Computed values

## Cd₅HgS₃Te₂Se [Cm]
r²SCAN0 results
remark: doubtful: it includes the strain energy of another functional's geometry
energy of mixing from Cd5HgS3Te3 and Cd5HgS3Se3 in the Cm structure: -4.671 meV/atom